DFT results

## La2SnTe (I41/amd)
r2SCAN results
magnetization M: 0.00 μB/atom

## Cu3(PO4)2 (P-1)
Boltzmann equation in r2SCAN+U results
remark: without scattering by spins
κ$_{lat}$ anisotropy ratio (max/min) at room temperature from BTE calculations using r2SCAN with a Hubbard U correction: 2.28
minimum over directions of the lattice thermal conductivity κ$_{l}$ at room temperature from Boltzmann transport using r2SCAN with a Hubbard U correction: 2.97 W m-1 K-1
directionally averaged κ$_{L}$ at room temperature (BTE, r2SCAN+U): 5.08 W m-1 K-1
average κ$_{lat}$ (r2SCAN+U, 300 K, grain size 20 nm): 2.61 W m-1 K-1